Simulation summary

Compound & Space group & Case & Theory & Remark & Result \\
\hline
Zr2W2C3 & R3m & +1% biaxial strain in the (0001) plane & r2SCAN+rVV10 & - & density of states within about 0.2 eV of the Fermi level 0.441 states/eV per atom \\
trigonal Li₂AgHF₂ & P3̄m1 & under biaxial strain of -3% in the (0001) plane & WC & doubtful & density of states within about 0.2 eV of the Fermi level 0.091 states/eV per atom \\
CsLaMoO5 & P4/nmm & - & revTPSS & - & theoretical smallest direct gap 3.254 eV \\
trigonal Sn₂ZnCd₃SSe₅ & P3m1 & - & LAK & doubtful: it includes the strain energy of another functional's geometry & energy of formation -0.60 eV per atom \\